Simulation summary

Calculations on the reaction Mo(CO)6 → Mo(CO)5* + CO at a full inhibitor layer of HCOOH (bound by HCOOH + OH* → CHO2* + H2O; 4.1 per nm²) on a-SiO2 slab with 4.1 surface OH per nm² (1.45 nm² surface unit cell, gas-phase pressure of 10 Pa) with transition-state theory on HSE06-D3(BJ)//r2SCAN+rVV10 (remark: not checked against measurements; an unconfirmed saddle; one patch of a glass that a learned potential made; the slab has a lower form; with estimated vibrations) yield a log10 of the forward rate constant from the adsorbed state (s⁻¹) at 250 °C of -0.9.
Calculations on the reaction F* + Hf(NMe2)4 → NMe2* + HfF(NMe2)3 (Hf(NMe2)4 = tetrakis(dimethylamido)hafnium) on a-Si3N4 with 4.3 F/nm² and 4.3 NH/nm² (1.16 nm² surface unit cell, gas-phase pressure of 10 Pa) with transition-state theory on HSE06-D3(BJ)//r2SCAN+rVV10 (remark: r2SCAN+rVV10 missed its lab check on sticking probabilities; its edge-sharing tetrahedra may be unusually reactive; one patch of a glass that a learned potential made; the slab has a lower form; with estimated vibrations) yield a log10 of the forward rate constant from the adsorbed state (s⁻¹) at 250 °C of 2.7.
With transition-state theory on rev-vdW-DF2//r2SCAN+rVV10, we obtain for the reaction C3H9Si* + H2O → C3H10OSi + H* at a full inhibitor layer of chlorotrimethylsilane (bound by SiMe3Cl + H* → SiC3H9* + HCl; 2.5 per nm²) on a-HfO2 slab with 6.7 surface OH per nm² (1.19 nm² surface unit cell, gas-phase pressure of 10 Pa) (remark: r2SCAN+rVV10 missed its lab check on layers' densities and losses; one patch of a glass that a learned potential made; with estimated vibrations) a log10 of the forward rate constant from the adsorbed state (s⁻¹) at 250 °C of -6.7.
With transition-state theory on ωB97M-V//r2SCAN+rVV10, we obtain for the reaction O-[C4H12NSi]* + HfCl4 → O-HfCl3* + [C4H12NSi]Cl at a full inhibitor layer of bis(dimethylamino)dimethylsilane (bound by SiMe2(NMe2)2 + H* → SiC4H12N* + C2H7N; 1.8 per nm²), less one molecule per cell, on amorphous Al2O3 with 7.2 OH per nm² (1.11 nm² cell, gas at 10 Pa) (remark: not checked against measurements; an unconfirmed saddle; one patch of a glass that a learned potential made; the slab has a lower form; with estimated vibrations) a log10 of the forward rate constant from the adsorbed state (s⁻¹) at 250 °C of -13.6.